## bismuth oxytelluride (101) (I4/mmm)/zirconium silicate (100) (I41/amd) junction
r2SCAN+rVV10 with HSE06 band edges results
valence band offset (film relative to the substrate): 3.47 eV
conduction band offset (film relative to the substrate): -2.82 eV